## P42/nmc tetragonal HfO<sub>2</sub>, Y on 6.25% of cation sites, compensating O vacancies on 1.56% of O sites, ε<sub>xx</sub> = ε<sub>yy</sub> = -1% referred to the polar phase's (001) plane, this phase's own lowest-energy orientation, one SQS realization, Hf<sub>30</sub>Y<sub>2</sub>O<sub>63</sub>
HSE06 on r2SCAN+rVV10 geometries results
remark: not checked against measurements
offset of the highest occupied level from that of the polar Pca2_1 film, aligned at the anions: -0.08 eV
ΔE<sub>C</sub> relative to the polar Pca21 film (aligned at the anions): 1.02 eV

## tetragonal (P42/nmc) ZrO2 with Ga on 12.5% of the cation sites and compensating vacancies on 3.12% of the O sites, clamped to the polar phase's (001) plane at 0% biaxial strain, in its own lowest orientation, one quasi-random Zr28Ga4O62 cell
HSE06 on r2SCAN+rVV10 geometries results
remark: not checked against measurements; the polar phase is strongly distorted; the tetragonal cell is distorted, and is tetragonal only on average
offset of the highest occupied level from that of the polar Pca2_1 film, aligned at the anions: -0.09 eV
ΔE<sub>C</sub> relative to the polar Pca21 film (aligned at the anions): -0.12 eV

## monoclinic P21/c HfO<sub>2</sub> with 6.25% cation-site Gd doping and 1.56% of O sites vacant for charge compensation, ε<sub>xx</sub> = ε<sub>yy</sub> = -2% referred to the polar phase's (111) plane, this phase's own lowest-energy orientation, one SQS realization, Hf<sub>30</sub>Gd<sub>2</sub>O<sub>63</sub>
HSE06 on r2SCAN+rVV10 geometries results
remark: not checked against measurements; the monoclinic phase is strongly distorted; 4f levels left out
offset of the highest occupied level from that of the polar Pca2_1 film, aligned at the anions: 0.01 eV
ΔE<sub>C</sub> relative to the polar Pca21 film (aligned at the anions): 0.77 eV

## Lu-doped antipolar orthorhombic Pbca ZrO<sub>2</sub> with 6.25% Lu on the cation sites and 1.56% charge-compensating O vacancies on the O sites, ε<sub>xx</sub> = ε<sub>yy</sub> = 0% referred to the polar phase's (111) plane, this phase's own lowest-energy orientation, one SQS realization, Zr<sub>30</sub>Lu<sub>2</sub>O<sub>63</sub>
HSE06 on r2SCAN+rVV10 geometries results
remark: not checked against measurements
offset of the highest occupied level from that of the polar Pca2_1 film, aligned at the anions: -0.10 eV
ΔE<sub>C</sub> relative to the polar Pca21 film (aligned at the anions): -0.01 eV

## tetragonal HfO<sub>2</sub>:Al,Nb (P42/nmc, 6.25% Al and 6.25% Nb relative to all cations), ε<sub>xx</sub> = ε<sub>yy</sub> = 0% referred to the polar phase's (001) plane, this phase's own lowest-energy orientation, one SQS realization, Hf<sub>28</sub>Al<sub>2</sub>Nb<sub>2</sub>O<sub>64</sub>
HSE06 on r2SCAN+rVV10 geometries results
remark: not checked against measurements; the tetragonal cell is distorted, and is tetragonal only on average
offset of the highest occupied level from that of the polar Pca2_1 film, aligned at the anions: -0.17 eV
ΔE<sub>C</sub> relative to the polar Pca21 film (aligned at the anions): -0.11 eV

## antipolar orthorhombic (Pbca) HfO2 with uncompensated vacancies on 3.12% of the O sites, clamped to the polar phase's (111) plane at +2% biaxial strain, in its own lowest orientation, Hf32O62 cell
HSE06 on r2SCAN+rVV10 geometries results
remark: not checked against measurements
offset of the highest occupied level from that of the polar Pca2_1 film, aligned at the anions: -0.01 eV
ΔE<sub>C</sub> relative to the polar Pca21 film (aligned at the anions): 0.06 eV

## Sr-doped polar orthorhombic Hf<sub>0.5</sub>Zr<sub>0.5</sub>O<sub>2</sub> (Pca2₁) with Sr on 6.25% of cation sites and charge-compensating vacancies on 3.12% of O sites, ε<sub>xx</sub> = ε<sub>yy</sub> = -2% referred to the polar phase's (111) plane, this phase's own lowest-energy orientation, one SQS realization, Hf<sub>15</sub>Zr<sub>15</sub>Sr<sub>2</sub>O<sub>62</sub>
HSE06 on r2SCAN+rVV10 geometries results
remark: not checked against measurements
offset of the highest occupied level from that of the polar Pca2_1 film, aligned at the anions: 0.00 eV
ΔE<sub>C</sub> relative to the polar Pca21 film (aligned at the anions): 0.00 eV

## antipolar orthorhombic (Pbca) Hf0.5Zr0.5O2 with Sc on 12.5% of the cation sites and compensating vacancies on 3.12% of the O sites, clamped to the polar phase's (111) plane at 0% biaxial strain, in its own lowest orientation, one quasi-random Hf14Zr14Sc4O62 cell
HSE06 on r2SCAN+rVV10 geometries results
remark: not checked against measurements
offset of the highest occupied level from that of the polar Pca2_1 film, aligned at the anions: -0.10 eV
ΔE<sub>C</sub> relative to the polar Pca21 film (aligned at the anions): -0.04 eV

## monoclinic P21/c Hf<sub>0.5</sub>Zr<sub>0.5</sub>O<sub>2</sub> with 3.12% cation-site Mg doping and 1.56% of O sites vacant for charge compensation, ε<sub>xx</sub> = ε<sub>yy</sub> = +1% referred to the polar phase's (001) plane, this phase's own lowest-energy orientation, one SQS realization, Zr<sub>16</sub>Hf<sub>15</sub>MgO<sub>63</sub>
HSE06 on r2SCAN+rVV10 geometries results
remark: not checked against measurements
offset of the highest occupied level from that of the polar Pca2_1 film, aligned at the anions: -0.05 eV
ΔE<sub>C</sub> relative to the polar Pca21 film (aligned at the anions): 0.14 eV

## monoclinic P21/c HfO<sub>2</sub> with 6.25% cation-site Sr doping and 3.12% of O sites vacant for charge compensation, ε<sub>xx</sub> = ε<sub>yy</sub> = +2% referred to the polar phase's (111) plane, this phase's own lowest-energy orientation, one SQS realization, Hf<sub>30</sub>Sr<sub>2</sub>O<sub>62</sub>
HSE06 on r2SCAN+rVV10 geometries results
remark: not checked against measurements; the polar phase is strongly distorted
offset of the highest occupied level from that of the polar Pca2_1 film, aligned at the anions: -0.01 eV
ΔE<sub>C</sub> relative to the polar Pca21 film (aligned at the anions): -0.50 eV

## polar orthorhombic (Pca21) Hf0.5Zr0.5O2 with Ba on 3.12% of the cation sites and compensating vacancies on 1.56% of the O sites, clamped to the polar phase's (001) plane at +2% biaxial strain, in its own lowest orientation, one quasi-random Zr16Hf15BaO63 cell
HSE06 on r2SCAN+rVV10 geometries results
remark: not checked against measurements
offset of the highest occupied level from that of the polar Pca2_1 film, aligned at the anions: -0.10 eV
ΔE<sub>C</sub> relative to the polar Pca21 film (aligned at the anions): 0.11 eV

## Er-doped polar orthorhombic ZrO<sub>2</sub> (Pca2₁) with Er on 6.25% of cation sites and charge-compensating vacancies on 1.56% of O sites, ε<sub>xx</sub> = ε<sub>yy</sub> = 0% referred to the polar phase's (111) plane, this phase's own lowest-energy orientation, one SQS realization, Zr<sub>30</sub>Er<sub>2</sub>O<sub>63</sub>
HSE06 on r2SCAN+rVV10 geometries results
remark: not checked against measurements; 4f levels left out
offset of the highest occupied level from that of the polar Pca2_1 film, aligned at the anions: 0.00 eV
ΔE<sub>C</sub> relative to the polar Pca21 film (aligned at the anions): 0.00 eV

## monoclinic (P21/c) HfO2 with In on 6.25% of the cation sites and compensating vacancies on 1.56% of the O sites, clamped to the polar phase's (111) plane at +2% biaxial strain, in its own lowest orientation, one quasi-random Hf30In2O63 cell
HSE06 on r2SCAN+rVV10 geometries results
remark: not checked against measurements
offset of the highest occupied level from that of the polar Pca2_1 film, aligned at the anions: -0.15 eV
ΔE<sub>C</sub> relative to the polar Pca21 film (aligned at the anions): -0.42 eV

## P42/nmc tetragonal Hf<sub>0.5</sub>Zr<sub>0.5</sub>O<sub>2</sub>, Zn on 3.12% of cation sites, compensating O vacancies on 1.56% of O sites, ε<sub>xx</sub> = ε<sub>yy</sub> = 0% referred to the polar phase's (001) plane, this phase's own lowest-energy orientation, one SQS realization, Zr<sub>16</sub>Hf<sub>15</sub>ZnO<sub>63</sub>
HSE06 on r2SCAN+rVV10 geometries results
remark: not checked against measurements
offset of the highest occupied level from that of the polar Pca2_1 film, aligned at the anions: -0.18 eV
ΔE<sub>C</sub> relative to the polar Pca21 film (aligned at the anions): 0.34 eV

## (La, Ta) co-doped monoclinic HfO<sub>2</sub> (P21/c) with 6.25% La and 6.25% Ta on the cation sites, ε<sub>xx</sub> = ε<sub>yy</sub> = -2% referred to the polar phase's (001) plane, this phase's own lowest-energy orientation, one SQS realization, Hf<sub>28</sub>La<sub>2</sub>Ta<sub>2</sub>O<sub>64</sub>
HSE06 on r2SCAN+rVV10 geometries results
remark: not checked against measurements
offset of the highest occupied level from that of the polar Pca2_1 film, aligned at the anions: -0.04 eV
ΔE<sub>C</sub> relative to the polar Pca21 film (aligned at the anions): -0.13 eV

## polar orthorhombic ZrO<sub>2</sub> (space group Pca2_1) with 6.25% of the cations replaced by Al and 6.25% by Ta, ε<sub>xx</sub> = ε<sub>yy</sub> = 0% referred to the polar phase's (001) plane, this phase's own lowest-energy orientation, one SQS realization, Zr<sub>28</sub>Al<sub>2</sub>Ta<sub>2</sub>O<sub>64</sub>
HSE06 on r2SCAN+rVV10 geometries results
remark: not checked against measurements
offset of the highest occupied level from that of the polar Pca2_1 film, aligned at the anions: 0.00 eV
ΔE<sub>C</sub> relative to the polar Pca21 film (aligned at the anions): 0.00 eV

## polar orthorhombic (Pca21) ZrO2 with uncompensated vacancies on 1.56% of the O sites, clamped to the polar phase's (111) plane at -2% biaxial strain, in its own lowest orientation, Zr32O63 cell
HSE06 on r2SCAN+rVV10 geometries results
remark: not checked against measurements
offset of the highest occupied level from that of the polar Pca2_1 film, aligned at the anions: 0.01 eV
ΔE<sub>C</sub> relative to the polar Pca21 film (aligned at the anions): 0.00 eV

## P42/nmc tetragonal ZrO<sub>2</sub>, In on 6.25% of cation sites, compensating O vacancies on 1.56% of O sites, ε<sub>xx</sub> = ε<sub>yy</sub> = 0% referred to the polar phase's (001) plane, this phase's own lowest-energy orientation, one SQS realization, Zr<sub>30</sub>In<sub>2</sub>O<sub>63</sub>
HSE06 on r2SCAN+rVV10 geometries results
remark: not checked against measurements
offset of the highest occupied level from that of the polar Pca2_1 film, aligned at the anions: -0.13 eV
ΔE<sub>C</sub> relative to the polar Pca21 film (aligned at the anions): 0.06 eV

## antipolar orthorhombic (Pbca) HfO2 with Sc on 6.25% of the cation sites and compensating vacancies on 1.56% of the O sites, clamped to the polar phase's (001) plane at -2% biaxial strain, in its own lowest orientation, one quasi-random Hf30Sc2O63 cell
HSE06 on r2SCAN+rVV10 geometries results
remark: not checked against measurements
offset of the highest occupied level from that of the polar Pca2_1 film, aligned at the anions: -0.19 eV
ΔE<sub>C</sub> relative to the polar Pca21 film (aligned at the anions): -0.04 eV

## Sr-doped antipolar orthorhombic Pbca Hf<sub>0.5</sub>Zr<sub>0.5</sub>O<sub>2</sub> with 3.12% Sr on the cation sites and 1.56% charge-compensating O vacancies on the O sites, ε<sub>xx</sub> = ε<sub>yy</sub> = 0% referred to the polar phase's (001) plane, this phase's own lowest-energy orientation, one SQS realization, Zr<sub>16</sub>Hf<sub>15</sub>SrO<sub>63</sub>
HSE06 on r2SCAN+rVV10 geometries results
remark: not checked against measurements
offset of the highest occupied level from that of the polar Pca2_1 film, aligned at the anions: -0.10 eV
ΔE<sub>C</sub> relative to the polar Pca21 film (aligned at the anions): 0.31 eV